Computed values

gas-phase oxidative-addition pathway from IrH(PF₃)₃ + Si₂H₆ to IrH(SiH₃)₂(PF₃)₃; ωB97M-V//ωB97X-D3(BJ) (remark: this method missed its lab check on activation energies); activation enthalpy at 298 K (from separated reactants, singlet path) -6.3 kJ/mol
wurtzite GaN, Be_Ga–Fᵢ center, Cs geometry, charge q = -1; HSE06 at r²SCAN's lattice; bond length Be-F (at the defect) 1.537 Å
hydroxylated α-Al2O3(0001), with 15.3 bridging OH per nm², band of the skeletal bend at CH bonded to two C and Ru (2 modes per cell) at the reacting site after the step Ru(chd)(CO)3 → Ru(chd)(CO)2* + CO (chd = 1,3-cyclohexadiene), 1.4 nm² cell; r²SCAN+rVV10 (remark: such values missed their lab check in r2SCAN+rVV10; the product may have lower forms); harmonic wavenumber of the band's lowest mode 599 cm-1; harmonic wavenumber of the band's highest mode 633 cm-1
acid hydrolysis reaction of SiF₃-OGa(OH)₂(H₂O) with H₃O⁺ (aqueous Si–O cleavage, Ga silicate cluster model), extra explicit waters: 3, etchant: 1 M, mechanism: associative; ωB97M-V/C-PCM//B3LYP-D4 (remark: this method missed its lab check; the change with temperature is unreliable; the metal has fewer neighbors than in many solids, so may react far more easily than its film; the metal may hold too few waters; forms with a further bridge, which can be much lower, were left out); log10 of the Eyring rate per bond in s⁻¹ (80 °C, 1 mol/L of etchant) 7.2; log10 of the Eyring rate per bond in s⁻¹ (160 °C, 1 mol/L of etchant) 6.9
hydroxylated m-HfO₂(001) at a bridging OH coverage of 7.6 nm⁻², intact adsorbed HCOOH, coverage = 0.95/nm2; r²SCAN on r²SCAN+rVV10 geometries (remark: at best metastable, as a reacted form is lower); shift of the vacuum level by the adsorbate (relative to the adsorbate-free surface) -0.34 eV
layered hexagonal (held flat) ZnO with Na on 16.7% of the cation sites and Ga on 16.7% of the cation sites, stress-free, one quasi-random Zn32Na8Ga8O48 cell; LDA (remark: not checked against measurements); energy relative to the wurtzite phase 66.6 meV per formula unit
clean wurtzite ZnO(10-10) slab, ordered monolayer of the sulfonic acid C4H10O3S (R-SO3H → RSO3* + H*, R = butyl, H* on a surface anion); rev-vdW-DF2 (remark: this kind of calculation missed its lab check); packing density with the lowest energy per molecule (out of 2.39, 2.98 and 3.98) 2.98 molecules/nm²
gallium on the silicon site near the interface of Si₃N₄ on polar-face Al₀.₂₅Ga₀.₇₅N, 1.9 Å into amorphous Si₃N₄ from interface 1 (metal-polar Al₀.₂₅Ga₀.₇₅N(0001)/Si₃N₄), site bonded to 4 N; r²SCAN (remark: one site in one model; the glass itself may hold the carrier; includes a wider rearrangement of the stack; involves a charge at which the stack's own anions bond to each other; the defect moves or rebonds away from this site; the same calculation in HSE06 missed its lab check); transition level above valence band of Al0.25Ga0.75N (+1/-1) 0.99 eV
a-Si₂N₂O whose surface holds 1.7 NH₂, 3.4 OH and 3.4 NH per nm², surface N atom (bonded to 2 H and Si, and to C of the adsorbate; donating an H bond to N; 0.6 Å below the adsorbate-free surface's top heavy atom) beside intact adsorbed acetone, coverage = 0.85/nm2; PBEsol ΔSCF on r²SCAN+rVV10 geometries (remark: its lab check passed, but had no case like this; one small patch, and a learned potential made the glass; the surface is metastable, as it has a lower form); core-level N 1s binding energy (from the vacuum level of the adsorbate-free surface, calibrated to one measured line) 404.75 eV; core-level N 1s binding-energy shift (relative to the substrate's own line) 2.46 eV
wurtzite AlN, Feᵢ center, in the q = +2 charge state; PBEsol (partly with r²SCAN force constants) + T-matrix (remark: not checked against measurements; the defect's scattering is probably a little low; a charged defect's resonance can depend on the cell's size); lowest resonant phonon-scattering frequency (sharp or broad, from the scattering phase shifts) 6.7 THz
gaseous Re(SiH2Cl)Cl4; ωB97X-D3(BJ); dipole moment 3.42 D
Mo(CH₂CHCHCH₂)₃ on the (110) surface of molybdenum precovered with 9.1 CO species per nm², 1.75 nm² of surface per periodic cell; rev-vdW-DF2 (remark: this method missed its lab check on clean surfaces; the program warned about an electronic state; includes a transfer of charge that depends on the cell, and is probably overstated); adsorption energy (negative if bound) -1.06 eV
Bi diffusion along the Σ5 (210)[001] symmetric tilt grain boundary in fcc Ir; RPBE (remark: the same calculation in r2SCAN missed its lab check); migration barrier of the pair of substitutional Bi and a vacancy on Ir sites (along [001]) 2.89 eV; migration barrier of the pair of substitutional Bi and a vacancy on Ir sites (along [1-20]) 3.35 eV; migration barrier of the Bi interstitial or interstitialcy (along [001]) 2.23 eV; migration barrier of the Bi interstitial or interstitialcy (along [1-20]) 2.23 eV
a-In–Ga–Zn–O with cation ratio In:Ga:Zn = 4:2:3, O atom (neighbours Ga at 1.91 Å (which has 4 O), Zn at 2.03 Å (4 O), In at 2.11 Å (4 O), In at 2.22 Å (5 O); 2.43 Å from the defect) at an O vacancy (charge +2; the missing O was bonded to 2 In, 1 Ga and 1 Zn; nearest metals In at 2.0 Å, Zn at 2.3 Å, Ga at 2.3 Å, In at 2.7 Å and In at 3.4 Å), 1 eV broadening applied, energy calibrant: measured ZnO peak; r²SCAN with a full core hole (remark: such values missed their lab check; a learned potential made the glass; the structure isn't a minimum in HSE06); onset of the O K-edge absorption (where the cross-section reaches 0.25 Mb) 532.20 eV; centroid of the O K-edge absorption (over 528 to 548 eV) 538.55 eV; peak energy of the O K-edge absorption (1st of 4 peaks) 533.7 eV; peak energy of the O K-edge absorption (2nd of 4 peaks) 535.3 eV; peak energy of the O K-edge absorption (3rd of 4 peaks) 536.6 eV; peak energy of the O K-edge absorption (4th of 4 peaks) 542.6 eV
rock-salt AlN co-doped with 4.17 at.% Zn and 4.17 at.% Ge (cation basis), σ = 0, single SQS configuration, Al₄₄Zn₂Ge₂N₄₈; GGA-PBEsol (remark: the same calculation in r2SCAN+rVV10 missed its lab check); energy relative to the wurtzite phase 276.5 meV per formula unit
c-AsB, Arᵢ diffusion, path: the lowest for long-range travel, charge 0; r²SCAN (remark: not checked against measurements); migration barrier at a hydrostatic volume change of -1.5% 1.888 eV; migration barrier at a hydrostatic volume change of +1.5% 1.759 eV; migration barrier at -2% biaxial strain in the (001) plane in the most favourable orientation 1.925 eV; migration barrier at +2% biaxial strain in the (001) plane in the most favourable orientation 1.679 eV; migration barrier at -1% strain under uniaxial stress along [110] in the most favourable orientation 1.917 eV; migration barrier at +1% strain under uniaxial stress along [110] in the most favourable orientation 1.834 eV
PtSSe (Se-Pt-S from the bottom) on HfS₂ bilayer as its top layer slides from the AbC AbC into the AbC BcA stacking, stacking order: bottom → top, anions: uppercase, in-plane lattices: strained to match; LDA (remark: not checked against measurements); peak interlayer shear stress (out of AbC AbC stacking) 627 MPa
a-In–Ga–Zn–O with cation ratio In:Ga:Zn = 1:2:1, Ga atom (bonded to 4 O at 1.82 to 1.85 Å) (the lower in coupling of 2 such), defect-free, melt-quenched sample 6; r²SCAN with semicore states (remark: such values missed their lab check; a learned potential made the glass); quadrupole coupling C_Q of ⁷¹Ga 12.1 MHz
diamond-cubic Ge (No. 227), Cu_Ge center, charge -1, S = 1, close to C₃ᵥ site symmetry, experimental lattice parameters; PBEsol on HSE06 geometries (remark: the ground state is unsure; probably depends on the cell's size; sensitive to the k-mesh); net spin on all the Cu atoms 0.21 electrons; net spin on all the Ge atoms 1.78 electrons
HCOOH on hydroxylated bixbyite In₂O₃(111) with 3.4 bridging OH per nm², molecular adsorbate, areal density 0.56 nm⁻²; r²SCAN+rVV10 (remark: at best metastable, as a reacted form is lower in r2SCAN+rVV10); net Bader charge on the adsorbate -0.14 e; vacuum level shift on adsorption 0.27 eV
reaction Ru(dmpd)2* → Ru(CH3C(CH)CHC(CH2)CH3)(dmpd)* + H* on Ru(0001) precovered with 0.6 dmpd per nm², 1.59 nm² cell, dmpd: 2,4-dimethylpentadienyl; rev-vdW-DF2 (remark: this method missed its lab check on clean surfaces' barriers; any barrier to entering the layer is left out); energy of the transition state relative to the gas-phase reactant -1.03 eV
product complex of the gas-phase protolysis Ir(Me-amd)(CO)2 + HI → IrI(CO)2 + HMe-amd, singlet; HMe-amd: N,N'-dimethylacetamidine, Me-amd: N,N'-dimethylacetamidinate; PBE0-D3(BJ)//ωB97X-D3(BJ) (remark: not checked against measurements); enthalpy at 298 K relative to the separated reactants -159.9 kJ/mol
HNMe2 adsorbed on Pt(111), with a quarter layer of O in fcc hollows (2×2), molecular adsorbate, areal density 0.94 nm⁻²; r²SCAN+rVV10 (remark: not checked against measurements); adsorption energy (negative if bound) -1.58 eV
aqueous oxidation of the Si-Sb bond of SiH2(OH)-SbH2 (a cluster model of antimony-doped silicon) by H2O2 with HF, 3 extra explicit water molecules, etchant 1 M with components pre-complexed, non-lowest alternative, multi-step oxidation; ωB97M-V/SMD//B3LYP-D4 (remark: this method missed its lab check); Gibbs energy barrier at 25 °C (largest rise from the reactants or any minimum reached first) 101.1 kJ/mol